Computed values

hexagonal YNiSi [P63/mmc]; r²SCAN; volume 18.1 Å³/atom
HfTiW2C4 [P63mc]; r²SCAN; volume 10.7 Å³/atom